Simulation summary

[DFT-PBEsol] MgCdSe2 [Amm2, orthorhombic], on the lattice of MgCdTe2: directional harmonic mean hole mass ⟨1/m_h*⟩⁻¹ = 1.246 m₀, VRH shear modulus G = 10.38 GPa, Hill Young's modulus E_H = 24.43 GPa, Poisson's ratio (Voigt–Reuss–Hill average) = 0.177, polycrystalline P-wave velocity = 2.699 km/s
[DFT-HSE06] Ba2CuAgSb2 [P-6m2, hexagonal], -1% uniaxial strain along [11-20]: calculated electronic band gap = 0.41 eV
[M06-SX] LiTiRhSn [F-43m]: calculated electronic band gap = 1.84 eV
[DFT-r2SCAN] Nb4Li3 [P6/mmm]: mass density = 5.629 g/cm^3, average nearest-neighbor distance = 2.541 angstrom, a-axis lattice constant = 4.936 angstrom, unit-cell edge length c = 5.487 angstrom, average distance from the Li site to its 12 nearest neighbors = 2.829 angstrom
[DFT-HSE06] AlGaNAs [Pmm2, orthorhombic]: density of states within about 0.4 eV of the Fermi energy = 0.062 states/eV per atom
[HSE06+D3] ScSiSe3 [R-3, rhombohedral], +4.5% biaxial strain in the (0001) plane: calculated electronic band gap = 2.17 eV
[DFT-HSE06] Lu3O4At [P4/mmm, tetragonal]: enthalpy of formation = -3.25 eV/atom
[DFT-PBEsol] Pd2Co3Pt2Ni [I-4m2]: magnetization M = 0.97 μ_B/atom